Computed values

Calculations on Ge–Ge bond scission in the Ge model cluster GeH(OH)<sub>2</sub>–GeH<sub>3</sub> by F⁻(aq) (3 further explicit waters, etchant at 1 mol/L, associative path) with ωB97M-V/C-PCM//B3LYP-D4 (remark: this method missed its lab check) yield a Gibbs energy of the fourth transition state relative to the separated reactants (H transfer, 25 °C) of 92.4 kJ/mol and a Gibbs energy of the product complex relative to the separated reactants (25 °C) of 10.3 kJ/mol.

With r2SCAN, we obtain for an O atom (bonded to 3 In and 1 Zn; 3.40 Å from the defect) at an O vacancy (charge +2; the missing O was bonded to 1 In, 1 Ga and 2 Zn; nearest metals Zn at 2.3 Å, Zn at 2.3 Å, Ga at 2.9 Å, Ga at 3.2 Å and In at 3.7 Å) in amorphous In-Ga-Zn oxide (In:Ga:Zn = 4:2:3) (remark: such values missed their lab check; a learned potential made the glass; includes a lasting rearrangement of the glass; the sign means little, as η is near 1) a quadrupole coupling C_Q of ¹⁷O of 2.56 MHz and a field-gradient asymmetry η of 0.90.